BaRh2Sn (space group P63/mmc) (-3% biaxial strain in the (10-10) plane, other dimensions held) was studied in PBEsol, where its E(ε) − E(0) equals 16.50 meV atom⁻¹ and its average in-plane stress (tensile positive) equals -3.005 GPa. VRh (space group Cmmm) (under biaxial strain of -1% in the (001) plane) was studied in PET-OMat-S (machine-learned potential), where its E(ε) − E(0) equals 3.322 meV atom⁻¹ and its average in-plane stress (tensile positive) equals -3.937 GPa. CoPt₂Ni₈ (space group C2/m) (under biaxial strain of +1% in the (010) plane) was studied in EAM (force field), where its E(ε) − E(0) equals 1.229 meV atom⁻¹ and its average in-plane stress (tensile positive) equals 1.691 GPa. In₃Ga₄SbAs₆ (space group R3m) (under biaxial strain of -1% in the (0001) plane) was studied in PET-OMAD-S (machine-learned potential), where its E(ε) − E(0) equals 2.072 meV atom⁻¹ and its average in-plane stress (tensile positive) equals -1.258 GPa.